Calculated properties

1. IrSSb(010) surface (Pmn21), film 9.8 angstroms in thickness: DFT-LDA average nearest-neighbor distance ⟨d_NN⟩ 2.389 Å, film thickness measured between the outermost atomic centers 9.281 Å, minimum distance between any two atoms 2.243 Å
2. L10 NiCu (P4/mmm), Mo substituting for Cu, 1 in 16: DFT (PBE) lattice parameter a 2.540 Å, lattice constant c 3.541 Å, average distance from the dopant site to its 12 nearest neighbors 2.535 Å, volumetric strain based on volume per atom 0.982 %